Calculated properties

Q: What does r2SCAN shifted to the HSE06 gap give for Na3HO (space group P2_1/m, monoclinic)?
A: The refractive index at long wavelengths is 1.63, the electronic permittivity is 2.67, the refractive index at 589 nm is 1.68, the birefringence at long wavelengths is 0.051, the birefringence at 589 nm is 0.059 and the Abbe number is 17.

Q: What does r2SCAN+rVV10 shifted to the HSE06 gap give for CaBrCl (space group P3m1)?
A: The refractive index at long wavelengths is 1.73, the electronic permittivity is 3.00, the refractive index at 589 nm is 1.76, the birefringence at long wavelengths is 0.037, the birefringence at 589 nm is 0.040 and the Abbe number is 38.